Computed values

Crystal & Space group & Theory & Result \\
\hline
monoclinic Rb$_2$SrZn$_2$Se$_4$ & C2/m & r2SCAN & mean distance from Se to its nearest neighbour 2.471 Å \\
Sn2SiTe2SeS & Cm & HSE06 & mean distance from Se to its nearest neighbour 2.328 Å; mean distance from Te to its nearest neighbour 2.480 Å \\
KSn2Se4 & Cm & HSE06 & mean distance from Se to its nearest neighbour 2.520 Å \\
monoclinic As$_2$OSe$_2$ & C2/m & HSE06+D3 & mean distance from Se to its nearest neighbour 2.399 Å \\